Within MACE-MPA-0 (machine-learned potential), the PtMo (001) surface (Pmma) (14.7 Å slab) is found to have a specific surface energy of 2.23 J m-2.
Within PBEsol, the (100) surface of NbS2 (P42/mnm) (12.0 Å film) is found to have a specific surface energy of 0.57 J m-2.
Experimentally, Ag (Fm-3m) has a mean surface energy of 1.14 J/m² (crystal-vapor). the 2H-Ag (11-20) surface (8.6 Å slab) was studied in PET-OMat-S (machine-learned potential), where its specific surface energy equals 0.83 J m-2.
the hexagonal La2O3 (0001) surface (P-3m1) (6.2 Å slab) was studied in PBE+D3(BJ) (remark: doubtful: it includes the strain energy of another functional's geometry), where its specific surface energy equals 0.96 J m-2.
Measurements on NbC (Fm-3m) find a mean surface energy of 2.35 J/m². the NbC (0001) surface (P63/mmc) (4.4 Å slab) was studied in RPBE, where its specific surface energy equals 1.70 J m-2.
the AuSbTe2 (11-20) surface (R3m) (8.3 Å slab) was studied in PET-OMAD-S (machine-learned potential), where its specific surface energy equals 0.46 J m-2.
Within WC, the hexagonal Na3Sb (0001) surface (P63/mmc) (18.9 Å slab) (remark: doubtful: it includes the strain energy of another functional's geometry) is found to have a specific surface energy of 0.28 J m-2.
the Ta2HfC3 (001) surface (Immm) (14.4 Å slab) was studied in PET-MAD-S 1.6 (machine-learned potential), where its specific surface energy equals 3.87 J m-2.
The (100) surface of Zn4Se2TeS (I-42m) (11.4 Å film) was studied in PET-OMAD-S (machine-learned potential), where its specific surface energy equals 0.82 J m-2.
Within PET-OMat-S (machine-learned potential), the Al4RhCo (11-20) surface (R-3m) (4.1 Å slab) is found to have a specific surface energy of 1.36 J m-2.
Experimentally, Fe (phase not stated) has a mean surface energy of 2.1 J/m² (generally measured just below melting point). Within PBEsol, the Fe (001) surface (Fm-3m) (18.7 Å slab) (remark: doubtful) is found to have a specific surface energy of 3.79 J m-2.
Experimentally, ZnSe (F-43m) has a surface energy of 0.6 J/m² ((110) face, fracture energy, fracture experiments). Within PET-MAD-S 1.6 (machine-learned potential), the (10-10) surface of wurtzite ZnSe (P63mc) (13.8 Å film) is found to have a specific surface energy of 0.39 J m-2.
the Cu3Ni2 (100) surface (C2/m) (10.8 Å slab) was studied in SevenNet-l3i5 (machine-learned potential), where its specific surface energy equals 1.86 J m-2.
Within PET-OMat-S (machine-learned potential), the (100) surface of YAl4N5 (C2/m) (8.7 Å film) is found to have a specific surface energy of 2.18 J m-2.
Within RPBE+D3, the CdTe (110) surface (11.7 Å slab) (remark: doubtful: it includes the strain energy of another functional's geometry) is found to have a specific surface energy of 0.36 J m-2.
Within MACE-MPA-0 (machine-learned potential), the NiLaC2 (010) surface (Amm2) (6.9 Å slab) is found to have a specific surface energy of 1.49 J m-2.